Simulation summary

formula  case  theory  remark  Arrhenius activation energy of the reaction from the adsorbed state (250 °C) [eV]  log10 of the rate constant of the reaction from the adsorbed state in s⁻¹ (250 °C)  log10 of the reaction probability per collision (250 °C)
amorphous HfO2 with 6.7 OH per 100 Å² of surface  reaction [C8H17S]* + Hf(NMe2)4 → NMe2* + [C8H17S]Hf(NMe2)3 (Hf(NMe2)4 = tetrakis(dimethylamido)hafnium) at a full inhibitor layer of 1-octanethiol (bound by OctSH + OH* → C8H17S* + H2O; 4.2 per nm²), 1.19 nm² slab cell, gas phase at 10 Pa  transition-state theory on ωB97M-V//r2SCAN+rVV10  not checked against measurements; a higher saddle may lie on the way; from a constrained structure, not a true saddle; one patch of a glass that a learned potential made; with estimated vibrations  2.49  -16.5  -29.8